Simulation summary

Task: estimate the PBEsol result for the band of the Si-O stretch of OH bonded to Si (one mode per cell) at the reacting site after the step O-H* + RuCp2 → O-Ru(C5H5)* + CpH on α-cristobalite SiO2(101) with 4.9 single silanols per nm² (1.6 nm² cell) (remark: such values missed their lab check in r2SCAN+rVV10; the product may have lower forms).
Answer: ω_harm 905 cm-1